* MgPtGa3 in I4mm: HSE12s calculated bandgap 0.00 eV